GaHf$_3$Ni$_2$ in P4/mmm, no. 123 by PBEsol+DMFT -> computed bandgap energy 0.00 eV
BaCaFeS$_6$Sr in F-43m, no. 216 by mBEEF -> computed bandgap energy 0.00 eV